Calculated properties

Formula & Space group & System & Theory & Remark & Result \\
\hline
rhombohedral Ni2 Se3(10-11) surface & R-3c, No. 167 & 5.0 Å thick layer & PBEsol+DMFT & - & calculated VBM–CBM gap 0.00 eV \\
Mg3Y3AgZn2 & P-62m & (10-10) surface, 6.5 Å film & HSE06 hybrid DFT & doubtful: it includes the strain energy of another functional's geometry & surface energy γ 1.26 J m-2 \\
tetragonal Au1 Ba1 In3 & I4mm, No. 107 & Au_i× center, 25 atoms/cell & WC & - & density of states N(E) averaged over approximately E_F ± 0.4 eV 0.391 states/eV per atom \\
Mo3VS4Se4 & Imm2 & - & rVV10 & - & density of states N(E) averaged over approximately E_F ± 0.4 eV 0.343 states/eV per atom \\